Computed values

HSE06 ΔSCF on r2SCAN+rVV10 geometries predicts that a surface N atom (bonded to 2 Si, and to Si of the adsorbate; 0.3 Å below the adsorbate-free surface's top heavy atom) beside reacted SiH3(NMe2) (split into C2H8NSi (on N and Si) and H (on Si)) on beta-Si$_3$N$_4$ (0001) (clean surface) (coverage 0.67 per nm²) (remark: its lab check passed, but had no case like this; the surface is metastable, as it has a lower form; other products may be lower) has a BE(N 1s) relative to E$_{vac}$ of the surface prior to adsorption (single-line experimental calibration) of 403.47 eV and a N 1s core-level shift with respect to the substrate line of 0.81 eV.